Simulation summary

crystal  symmetry  system  theory  result
NbWC  P3m1  +0.5% uniaxial deformation along [11-20]  r2SCAN  density of states N(E) averaged over approximately E_F ± 0.2 eV 0.344 states/eV per atom; average Fermi velocity 6.632 10⁵ m/s
ordered Zr0.5Ti0.5Se2  P2/m  biaxial ε_∥ = -1.5%, (100) plane  LDA  density of states N(E) averaged over approximately E_F ± 0.2 eV 0.242 states/eV per atom; E_strain 4.586 meV/atom; half-trace of the in-plane stress tensor (compression negative) -2.209 GPa